Simulation summary

| Crystal | Symmetry | Case | Method | Theoretical band gap [eV] |
|---|---|---|---|---|
| Cs4Ca2Te3S | Cm | - | DFT-PBEsol | 2.2 |
| YRuCu | Imma | (001)-plane biaxial strain: +2% | HISS | 0.0 |